DFT results

an SnS-type monolayer of SnS, at +4% biaxial strain, uniform polarization reversal at fixed lattice / r2SCAN+rVV10 (remark: not checked against measurements) / switching energy barrier 155.55 meV per 4-atom cell